DFT results

Task: estimate the DFT-r2SCAN result for monoclinic TiWAs4 (titanium tungsten arsenide) (C2/m, monoclinic).
Answer: formation energy per atom -0.4 eV atom⁻¹

Task: estimate the r²SCANh result for tetragonal I2LaO2Sm (P4mm, tetragonal).
Answer: formation energy per atom -3.1 eV atom⁻¹

Task: estimate the DFT-r2SCAN result for rhombohedral Tl3PbAl7O13 (thallium lead aluminum oxide) (R3c, rhombohedral).
Answer: formation energy per atom -2.6 eV atom⁻¹

Task: estimate the r²SCAN+rVV10 result for monoclinic Br6Ga3Sb (P2_1, monoclinic).
Answer: formation energy per atom -0.7 eV atom⁻¹

Q: What does DFT-r2SCAN give for triclinic Ag7F32GdO8V8 (P1, triclinic)?
A: The formation energy per atom is -2.6 eV atom⁻¹.

Q: What does DFT-r2SCAN give for monoclinic BLuO5Si (P2_1/c, monoclinic)?
A: The formation energy per atom is -3.1 eV atom⁻¹.

Task: estimate the DFT-r2SCAN result for orthorhombic Re3RuC2 (rhenium ruthenium carbide) (Pmn2_1, orthorhombic).
Answer: formation energy per atom 0.0 eV atom⁻¹

Q: What does r²SCAN+rVV10 give for orthorhombic MgZn3O4 (magnesium zinc oxide) (Pmn2_1, orthorhombic)?
A: The formation energy per atom is -2.0 eV atom⁻¹.

Q: What does r²SCAN+rVV10 give for monoclinic LaLuSe3 (lanthanum lutetium selenide) (P2_1/m, monoclinic)?
A: The formation energy per atom is -2.2 eV atom⁻¹.

Q: What does r²SCAN+rVV10 give for monoclinic GeSb2Te5 (C2/m, monoclinic)?
A: The formation energy per atom is 0.0 eV atom⁻¹.

Task: estimate the DFT-r2SCAN result for hexagonal Os-Ir compound Os3Ir (P6_3/mmc, hexagonal).
Answer: formation energy per atom 0.0 eV atom⁻¹

Q: What does DFT (LDA) give for orthorhombic cadmium indate (Pnma, orthorhombic)?
A: The formation energy per atom is -1.6 eV atom⁻¹.

Task: estimate the r²SCAN+rVV10 result for Cs2HfSe3 (C2/m).
Answer: formation energy per atom -1.5 eV atom⁻¹

Q: What does DFT-r2SCAN give for orthorhombic NaNd3Al2O8 (sodium neodymium aluminum oxide) (Amm2, orthorhombic)?
A: The formation energy per atom is -3.4 eV atom⁻¹.

Q: What does r²SCAN+rVV10 give for trigonal As4SiTe7 (P-3m1, trigonal)?
A: The formation energy per atom is 0.0 eV atom⁻¹.

Task: estimate the DFT-r2SCAN result for tetragonal Sc-Pt-Sn compound Sc4Pt3Sn (P4/mmm, tetragonal).
Answer: formation energy per atom -1.1 eV atom⁻¹